[DFT (r2SCAN)] Al3BaGe (space group I4mm, #107): ⟨V_Bader⟩(Ba) = 26.4 Å^3, ⟨V_Bader⟩(Al) = 18.7 Å^3, ⟨V_Bader⟩(Ge) = 32.9 Å^3
[r²SCAN+U+rVV10] BrCl3V2 (space group C2/m, #12): ⟨V_Bader⟩(V) = 11.4 Å^3, ⟨V_Bader⟩(Br) = 30.9 Å^3, ⟨V_Bader⟩(Cl) = 27.7 Å^3
[DFT (r2SCAN)] As3Mg4 (space group I-43d, #220): ⟨V_Bader⟩(Mg) = 6.3 Å^3, ⟨V_Bader⟩(As) = 36.8 Å^3
[r²SCAN+rVV10] C22H10F8 (space group P21/c): ⟨V_Bader⟩(C) = 9.5 Å^3, ⟨V_Bader⟩(H) = 6.4 Å^3, ⟨V_Bader⟩(F) = 14.7 Å^3